Compound	Case	Functional	Remark	Result
an interstitial H2 molecule in amorphous In-Ga-Zn oxide (In:Ga:Zn = 4:2:3)	mean over sites beside voids, Fermi level at the conduction band minimum, against H2 gas	HSE06 (relaxed in HSE06)	a learned potential made the glass; not checked against measurements	E_f(intact H2, q = 0) 0.29 eV
an isolated pair of neutral S and Hf atoms	lowest electronic state found, head-on collision, by centre-of-mass energy	scalar-relativistic ωB97M-V	not checked against measurements; lacks spin-orbit coupling, which matters here	minimum interatomic separation R_min in a collision at 1 eV 1.660 Å; minimum interatomic separation R_min in a collision at 3 eV 1.615 Å; minimum interatomic separation R_min in a collision at 10 eV 1.498 Å; minimum interatomic separation R_min in a collision at 30 eV 1.315 Å; minimum interatomic separation R_min in a collision at 100 eV 1.046 Å; minimum interatomic separation R_min in a collision at 300 eV 0.810 Å
amorphous Al2O3 with 7.2 F per nm²	reaction Al* + CO(g) → Al(CO)* at a top Al atom (originally bonded to 2 O and 2 F), 1.11 nm² cell	r2SCAN+rVV10	not checked against measurements; a state may be metastable; one patch of a glass that a learned potential made; the surface is metastable, as it has a lower form	reaction energy of the ligand's uptake -0.30 eV
hydrogen transfer from adsorbed SiHBr2 to the Si-terminated (10-11) surface of hexagonal MoSi2 to form adsorbed SiBr2	-	harmonic transition-state theory on rev-vdW-DF2	this method missed its lab check on barriers; the surface itself rearranges; no saddle, as the path falls straight to the products	200 °C forward rate constant, log10(k/s⁻¹) 12.6; 300 °C forward rate constant, log10(k/s⁻¹) 12.5; 400 °C forward rate constant, log10(k/s⁻¹) 12.5